At the rVV10 level, hexagonal SnZnSeTe (No. 186) shows an elastic stiffness c13 of 11.88 GPa, an elastic stiffness c33 of 36.24 GPa, an elastic stiffness c44 of 5.10 GPa and a Poisson's ratio ν<sub>H</sub> in the Hill approximation of 0.311.

According to rVV10, rhombohedral HfSeHBr (No. 160) has an elastic stiffness c13 of 10.82 GPa, an elastic stiffness c33 of 46.85 GPa, an elastic stiffness c44 of 8.68 GPa and a Poisson's ratio ν<sub>H</sub> in the Hill approximation of 0.267.

At the DFT-PBEsol level, CaPdAuAg (I-4m2) shows an elastic stiffness c13 of 83.71 GPa, an elastic stiffness c33 of 144.0 GPa, an elastic stiffness c44 of 50.29 GPa, a Poisson's ratio ν<sub>H</sub> in the Hill approximation of 0.330, a longitudinal wave velocity of the polycrystalline aggregate of 3.809 km/s and a polycrystalline transverse sound velocity of 1.918 km/s.

According to DFT-PBEsol, tetragonal WIr<sub>2</sub>Ga (No. 123) has an elastic stiffness c13 of 212.3 GPa, an elastic stiffness c33 of 363.9 GPa, an elastic stiffness c44 of 126.7 GPa, a Poisson's ratio ν<sub>H</sub> in the Hill approximation of 0.301, a longitudinal wave velocity of the polycrystalline aggregate of 4.990 km/s and a polycrystalline transverse sound velocity of 2.662 km/s.

According to DFT-PBEsol, tetragonal LaAg<sub>5</sub>F<sub>8</sub> (No. 119) has an elastic stiffness c13 of 72.64 GPa, an elastic stiffness c33 of 143.1 GPa, an elastic stiffness c44 of 6.96 GPa and a Poisson's ratio ν<sub>H</sub> in the Hill approximation of 0.436.

According to DFT-PBEsol, tetragonal Hf<sub>2</sub>AgCu (No. 99) has an elastic stiffness c13 of 114.2 GPa, an elastic stiffness c33 of 181.2 GPa, an elastic stiffness c44 of 79.38 GPa, a Poisson's ratio ν<sub>H</sub> in the Hill approximation of 0.309, a longitudinal wave velocity of the polycrystalline aggregate of 4.144 km/s and a polycrystalline transverse sound velocity of 2.178 km/s.

At the DFT-PBEsol level, Zr3C (R-3m) shows an elastic stiffness c13 of 60.50 GPa, an elastic stiffness c33 of 170.8 GPa, an elastic stiffness c44 of 13.61 GPa and a Poisson's ratio ν<sub>H</sub> in the Hill approximation of 0.347.

At the DFT-PBEsol level, tetragonal Ag<sub>2</sub>CdSiS<sub>4</sub> (No. 121) shows an elastic stiffness c13 of 60.40 GPa, an elastic stiffness c33 of 85.65 GPa, an elastic stiffness c44 of 23.31 GPa, a Poisson's ratio ν<sub>H</sub> in the Hill approximation of 0.378, a longitudinal wave velocity of the polycrystalline aggregate of 4.474 km/s and a polycrystalline transverse sound velocity of 1.981 km/s.

According to DFT-PBEsol, rhombohedral CaPtAl<sub>2</sub> (No. 160) has an elastic stiffness c13 of 30.30 GPa, an elastic stiffness c33 of 80.47 GPa, an elastic stiffness c44 of 33.57 GPa, a Poisson's ratio ν<sub>H</sub> in the Hill approximation of 0.245, a longitudinal wave velocity of the polycrystalline aggregate of 4.718 km/s and a polycrystalline transverse sound velocity of 2.741 km/s.

According to DFT-PBEsol, tetragonal Pt<sub>12</sub>Ni<sub>3</sub>Cu (No. 123) has an elastic stiffness c13 of 221.9 GPa, an elastic stiffness c33 of 364.7 GPa, an elastic stiffness c44 of 124.0 GPa, a maximum spin magnetic moment on a single atom of 0.662 μ_B and a Poisson's ratio ν<sub>H</sub> in the Hill approximation of 0.336.

According to DFT-PBEsol, tetragonal FeBi<sub>2</sub> (No. 140) has an elastic stiffness c13 of 61.35 GPa, an elastic stiffness c33 of 128.5 GPa, an elastic stiffness c44 of 19.29 GPa, a maximum spin magnetic moment on a single atom of 2.484 μ_B, a Poisson's ratio ν<sub>H</sub> in the Hill approximation of 0.348 and a longitudinal wave velocity of the polycrystalline aggregate of 3.096 km/s.

According to DFT-PBEsol, rhombohedral SrMgNiGa (No. 160) has an elastic stiffness c13 of 26.31 GPa, an elastic stiffness c33 of 41.39 GPa, an elastic stiffness c44 of 20.23 GPa, a Poisson's ratio ν<sub>H</sub> in the Hill approximation of 0.275, a longitudinal wave velocity of the polycrystalline aggregate of 4.088 km/s and a polycrystalline transverse sound velocity of 2.278 km/s.

At the DFT-PBEsol level, tetragonal VMn<sub>5</sub>Ga<sub>4</sub> (No. 123) shows an elastic stiffness c13 of 130.1 GPa, an elastic stiffness c33 of 133.7 GPa, an elastic stiffness c44 of 98.39 GPa, a maximum spin magnetic moment on a single atom of 2.381 μ_B, a Poisson's ratio ν<sub>H</sub> in the Hill approximation of 0.309 and a longitudinal wave velocity of the polycrystalline aggregate of 5.331 km/s.

According to DFT-PBEsol, tetragonal FeRh<sub>4</sub>ZnIn<sub>2</sub> (No. 123) has an elastic stiffness c13 of 158.6 GPa, an elastic stiffness c33 of 261.4 GPa, an elastic stiffness c44 of 95.45 GPa, a maximum spin magnetic moment on a single atom of 3.286 μ_B and a Poisson's ratio ν<sub>H</sub> in the Hill approximation of 0.330.

At the DFT-PBEsol level, tetragonal IrCu (No. 129) shows an elastic stiffness c13 of 199.7 GPa, an elastic stiffness c33 of 263.8 GPa, an elastic stiffness c44 of 150.9 GPa, a Poisson's ratio ν<sub>H</sub> in the Hill approximation of 0.295, a longitudinal wave velocity of the polycrystalline aggregate of 4.926 km/s and a polycrystalline transverse sound velocity of 2.656 km/s.

At the DFT-PBEsol level, TiCoAl (P-62m) shows an elastic stiffness c13 of 122.1 GPa, an elastic stiffness c33 of 205.4 GPa, an elastic stiffness c44 of 94.82 GPa, a maximum spin magnetic moment on a single atom of 0.244 μ_B, a Poisson's ratio ν<sub>H</sub> in the Hill approximation of 0.327 and a longitudinal wave velocity of the polycrystalline aggregate of 6.702 km/s.

According to DFT-PBEsol, hexagonal VCo<sub>3</sub>Ni<sub>3</sub> (No. 176) has an elastic stiffness c13 of 135.8 GPa, an elastic stiffness c33 of 457.8 GPa, an elastic stiffness c44 of 95.80 GPa, a maximum spin magnetic moment on a single atom of 1.485 μ_B, a Poisson's ratio ν<sub>H</sub> in the Hill approximation of 0.299 and a longitudinal wave velocity of the polycrystalline aggregate of 6.525 km/s.

According to rVV10, rhombohedral VSe<sub>2</sub>H (No. 160) has an elastic stiffness c13 of 16.08 GPa, an elastic stiffness c33 of 48.64 GPa, an elastic stiffness c44 of 10.55 GPa and a Poisson's ratio ν<sub>H</sub> in the Hill approximation of 0.274.

According to DFT-PBEsol, rhombohedral GaAl<sub>4</sub>As<sub>2</sub>Sb<sub>3</sub> (No. 160) has an elastic stiffness c13 of 31.37 GPa, an elastic stiffness c33 of 116.4 GPa, an elastic stiffness c44 of 28.94 GPa, a Poisson's ratio ν<sub>H</sub> in the Hill approximation of 0.266 and a H<sub>V</sub> (empirical estimate) of 4.947 GPa.

At the DFT-PBEsol level, Fe3CoNi (R3m) (remark: not the ground state) shows an elastic stiffness c13 of 62.14 GPa, an elastic stiffness c33 of 396.1 GPa, an elastic stiffness c44 of 36.77 GPa, a maximum spin magnetic moment on a single atom of 2.245 μ_B, a Poisson's ratio ν<sub>H</sub> in the Hill approximation of 0.320 and a longitudinal wave velocity of the polycrystalline aggregate of 4.960 km/s.

According to rVV10, trigonal Bi<sub>2</sub>STeCl<sub>2</sub> (No. 156) has an elastic stiffness c13 of 17.56 GPa, an elastic stiffness c33 of 28.44 GPa, an elastic stiffness c44 of 11.40 GPa and a Poisson's ratio ν<sub>H</sub> in the Hill approximation of 0.291.

According to GAM, MgGa2 (I4/mmm) has an elastic stiffness c13 of 43.70 GPa, an elastic stiffness c33 of 76.41 GPa, an elastic stiffness c44 of 40.59 GPa, a Poisson's ratio ν<sub>H</sub> in the Hill approximation of 0.292, a longitudinal wave velocity of the polycrystalline aggregate of 4.110 km/s and a polycrystalline transverse sound velocity of 2.228 km/s.

According to DFT-PBEsol, trigonal Ti<sub>3</sub>Pd<sub>4</sub>In<sub>2</sub> (No. 164) has an elastic stiffness c13 of 105.3 GPa, an elastic stiffness c33 of 224.3 GPa, an elastic stiffness c44 of 26.56 GPa, a maximum spin magnetic moment on a single atom of 0.250 μ_B, a Poisson's ratio ν<sub>H</sub> in the Hill approximation of 0.420 and a longitudinal wave velocity of the polycrystalline aggregate of 4.529 km/s.

According to DFT-PBEsol, BeHgS2 (I-42d) has an elastic stiffness c13 of 61.07 GPa, an elastic stiffness c33 of 95.99 GPa, an elastic stiffness c44 of 43.18 GPa, a Poisson's ratio ν<sub>H</sub> in the Hill approximation of 0.307, a longitudinal wave velocity of the polycrystalline aggregate of 4.507 km/s and a polycrystalline transverse sound velocity of 2.379 km/s.

According to DFT-PBEsol, tetragonal TaRh<sub>2</sub>Zn (No. 139) has an elastic stiffness c13 of 215.1 GPa, an elastic stiffness c33 of 327.4 GPa, an elastic stiffness c44 of 119.6 GPa, a Poisson's ratio ν<sub>H</sub> in the Hill approximation of 0.334, a longitudinal wave velocity of the polycrystalline aggregate of 5.262 km/s and a polycrystalline transverse sound velocity of 2.628 km/s.

According to DFT-PBEsol, rhombohedral Co<sub>7</sub>Pt<sub>6</sub> (No. 166) has an elastic stiffness c13 of 170.6 GPa, an elastic stiffness c33 of 434.2 GPa, an elastic stiffness c44 of 48.51 GPa, a maximum spin magnetic moment on a single atom of 1.884 μ_B, a Poisson's ratio ν<sub>H</sub> in the Hill approximation of 0.373 and a longitudinal wave velocity of the polycrystalline aggregate of 4.659 km/s.

At the DFT-PBEsol level, Co3CuAl2 (P4mm) shows an elastic stiffness c13 of 162.3 GPa, an elastic stiffness c33 of 217.5 GPa, an elastic stiffness c44 of 148.1 GPa, a maximum spin magnetic moment on a single atom of 1.400 μ_B, a Poisson's ratio ν<sub>H</sub> in the Hill approximation of 0.295 and a longitudinal wave velocity of the polycrystalline aggregate of 6.462 km/s.

At the DFT-PBEsol level, rhombohedral Mg<sub>2</sub>Pb<sub>3</sub>S<sub>4</sub>Se (No. 166) shows an elastic stiffness c13 of 48.67 GPa, an elastic stiffness c33 of 105.9 GPa, an elastic stiffness c44 of 44.75 GPa, a Poisson's ratio ν<sub>H</sub> in the Hill approximation of 0.284, a longitudinal wave velocity of the polycrystalline aggregate of 4.114 km/s and a polycrystalline transverse sound velocity of 2.260 km/s.

At the DFT-PBEsol level, MnFeCo2 (I-4m2) (remark: doubtful) shows an elastic stiffness c13 of 134.8 GPa, an elastic stiffness c33 of 282.6 GPa, an elastic stiffness c44 of 188.8 GPa, a maximum spin magnetic moment on a single atom of 2.253 μ_B and a Poisson's ratio ν<sub>H</sub> in the Hill approximation of 0.215.

At the DFT-PBEsol level, rhombohedral InAl<sub>3</sub>P<sub>2</sub>Sb<sub>2</sub> (No. 160) shows an elastic stiffness c13 of 34.40 GPa, an elastic stiffness c33 of 122.1 GPa, an elastic stiffness c44 of 27.51 GPa, a Poisson's ratio ν<sub>H</sub> in the Hill approximation of 0.280, a H<sub>V</sub> (empirical estimate) of 4.852 GPa and a longitudinal wave velocity of the polycrystalline aggregate of 5.110 km/s.

According to DFT-PBEsol, trigonal Cs<sub>2</sub>SiH<sub>6</sub> (No. 164) has an elastic stiffness c13 of 7.88 GPa, an elastic stiffness c33 of 18.22 GPa, an elastic stiffness c44 of 9.81 GPa, a Poisson's ratio ν<sub>H</sub> in the Hill approximation of 0.229, a longitudinal wave velocity of the polycrystalline aggregate of 2.933 km/s and a polycrystalline transverse sound velocity of 1.738 km/s.

At the DFT-PBEsol level, rhombohedral Mg<sub>2</sub>Cd<sub>3</sub>S<sub>4</sub>Te (No. 160) shows an elastic stiffness c13 of 36.96 GPa, an elastic stiffness c33 of 87.16 GPa, an elastic stiffness c44 of 12.41 GPa, a Poisson's ratio ν<sub>H</sub> in the Hill approximation of 0.365, a longitudinal wave velocity of the polycrystalline aggregate of 4.256 km/s and a polycrystalline transverse sound velocity of 1.964 km/s.